We ran r2SCAN on TaTiSi2C4 (P3m1) and found that its formation energy from the elements is -0.20 eV per atom. When BeZn3Se2Te2 (Pmm2) is calculated with r2SCAN, the formation energy from the elements is -0.66 eV per atom. When InScO2 (R-3m) is calculated with optB86b-vdW, the formation energy from the elements is -1.82 eV per atom. When Ca2Zn4B4ON (Cmmm) is calculated with r2SCAN, the formation energy from the elements is -0.51 eV per atom. When ordered ZnTe0.5S0.5 (P1) is calculated with r²SCAN+D3(BJ), the formation energy from the elements is -0.62 eV per atom. When HfPtPdZn (I-4m2) is calculated with revTPSS (remark: doubtful: it includes the strain energy of another functional's geometry), the formation energy from the elements is -0.82 eV per atom. We ran AM05 on Sr2LuAsO6 (C2/m) and found that its formation energy from the elements is -2.73 eV per atom. When Pd7Pb (I4/mmm) is calculated with HSE06, the formation energy from the elements is -0.26 eV per atom. We ran TM on NaIn2GaI4 (P2/m) and found that its formation energy from the elements is -0.70 eV per atom. We ran vdW-DF-cx on Cs2LaBiSe4 (P2/m) and found that its formation energy from the elements is -1.46 eV per atom. When ZrLiAg (P4/nmm) is calculated with MACE-MPA-0 (machine-learned potential), the formation energy from the elements is -0.04 eV per atom. We ran r²SCAN+rVV10 on TaCo (Cmcm) and found that its formation energy from the elements is -0.15 eV per atom. We ran r2SCAN on Cs2PdTe2 (Immm) and found that its formation energy from the elements is -0.98 eV per atom. We ran MS1 on AgC2N3 (silver(I) dicyanamide) (Cmcm) (remark: doubtful: it includes the strain energy of another functional's geometry) and found that its formation energy from the elements is 0.48 eV per atom. When Fe3NiCo2 (Cmmm) is calculated with HSE06 (remark: doubtful: the cell isn't fully relaxed), the formation energy from the elements is -0.35 eV per atom. When W3Nb (Ama2) is calculated with HSE06 (remark: doubtful: it includes the strain energy of another functional's geometry), the formation energy from the elements is 0.10 eV per atom. We ran PBEsol on Al5AgS8 (F-43m) and found that its formation energy from the elements is -1.02 eV per atom. We ran MACE-MPA-0 (machine-learned potential) on Cu2Ag (Cmcm) and found that its formation energy from the elements is 0.09 eV per atom. When BeInAlTe3Se (P1) is calculated with r2SCAN, the formation energy from the elements is -0.58 eV per atom. We ran PBEsol on MgZnSSe (Pmm2) and found that its formation energy from the elements is -1.01 eV per atom. We ran HSE06 on Y4AsBiSb2 (Cmmm) and found that its formation energy from the elements is -1.43 eV per atom. We ran SevenNet-0 (machine-learned potential) on ordered Mg0.5Cd0.5O (R3m) and found that its formation energy from the elements is -1.80 eV per atom. When ordered Ta0.75Nb0.25Ga (Cm) is calculated with r²SCAN+SOC, the formation energy from the elements is -0.31 eV per atom. When InGa2P3 (Cmc21) is calculated with PET-MAD-S 1.6 (machine-learned potential), the formation energy from the elements is -0.45 eV per atom. We ran PBEsol on Y3Zn (P4/mmm) and found that its formation energy from the elements is -0.16 eV per atom. We ran vdW-DF2 on TlGeSbCl6 (P312) (remark: doubtful: it relaxed to a cell whose proportions differ from the given one's by over 8%) and found that its formation energy from the elements is -1.29 eV per atom. When NaSr2InI4Br2 (P1) is calculated with r²SCAN+D3(BJ)-ATM, the formation energy from the elements is -1.86 eV per atom. When FeSnF6 (R-3) is calculated with PBEsol, the formation energy from the elements is -2.25 eV per atom. When Ti2VSi2Ge (Cmmm) is calculated with N12, the formation energy from the elements is -0.64 eV per atom. We ran MACE-MPA-0 (machine-learned potential) on W6IrNi (Pm-3) and found that its formation energy from the elements is 0.02 eV per atom. When RuGe (R-3m) is calculated with TM (remark: doubtful: it includes the strain energy of another functional's geometry), the formation energy from the elements is 0.14 eV per atom. We ran PBEsol on PdGe2 (Pnnm) and found that its formation energy from the elements is -0.29 eV per atom.